Simulation summary

compound; symmetry; system; functional; remark; result
Y2Pd4In3; P-3m1, no. 164; -; r2SCAN meta-GGA; -; mean atomic volume 19.8 Å3/atom
C6Cl2N4S2; P21/c, no. 14; at 6 GPa; r2SCAN+D3(BJ); -; mh* (harmonic average over directions) 2.301 m₀
IrAu7; Fm-3m, no. 225; -; vdW-DF2; -; "DOS within ~0.2 eV of EF 0.572 states/eV per atom; GH 14.86 GPa; Hill Young's modulus EH 42.60 GPa; C11 115.0 GPa; C12 102.0 GPa; C44 25.56 GPa"
Ti2TaNbCo12; P4/mmm, no. 123; +0.8% uniaxial strain along [100]; DFT (PBEsol); -; mean atomic volume 11.3 Å3/atom
CoIn2Si2; C2/m, no. 12; on the lattice of CoAl2Si2; TM; -; DOS within ~0.2 eV of EF 0.331 states/eV per atom
Ti3Re8Al; P3m1, no. 156; +1.5% biaxial strain in the (0001) plane; r2SCAN meta-GGA; -; out-of-plane strain ε⊥ for the (0001) orientation -1.425 %
Mg6Ni8ZnCd; Cmmm, no. 65; -; MACE-MPA-0 (machine-learned potential); doubtful: it relaxed to a cell whose proportions differ from the given one's by over 8%; enthalpy of formation -0.14 eV/atom
FeCdGe2As4; I-4, no. 82; -; MACE-MPA-0 (machine-learned potential); -; "C44 22.53 GPa; Voigt-Reuss-Hill Poisson ratio ν_VRH 0.359; aggregate compressional wave velocity VP 3.723 km/s; vt (polycrystal) 1.746 km/s; Debye temperature ΘD from the average sound velocity 203.1 K"
Mn3Pt4Cu; P4/mmm, no. 123; -; DFT-LDA; not the ground state; "DOS within ~0.2 eV of EF 0.913 states/eV per atom; spin polarization ratio near the Fermi energy 16.37 %; largest atomic spin magnetic moment 3.347 μ_B"
SnV4CGe4; I-4m2, no. 119; on the lattice of SnSi4CGe4; DFT (PBEsol); -; "DOS within ~0.2 eV of EF 0.932 states/eV per atom; spin polarization ratio near the Fermi energy 36.59 %; largest atomic spin magnetic moment 1.565 μ_B"
rhenium(VI) oxide; P6/mmm, no. 191; -; r2SCAN meta-GGA; without LO-TO splitting; highest phonon wavenumber at q = 0 (without LO–TO splitting) 880 cm⁻¹
ordered GeSe0.5Te0.5; -; atomically thin sheet; DFT (PBEsol); -; theoretical Eg 0.58 eV
V2PdAuS4; P-31m; -; DFT (PBEsol); -; enthalpy of formation -0.80 eV/atom
CrPd2Ag; P4/mmm, no. 123; at 8 GPa; HSE06 hybrid DFT; -; theoretical Eg 0.00 eV
CsRbI2O6; Pm, no. 6; -; LMBJ; -; mh* (harmonic average over directions) 1.015 m₀
TlGaSTe; P3m1, no. 156; +3% biaxial strain in the (0001) plane, other dimensions held; vdW-DF-C09; -; "DOS within ~0.2 eV of EF 0.101 states/eV per atom; strain energy per atom 10.65 meV/atom; average in-plane stress (tensile positive) 1.921 GPa"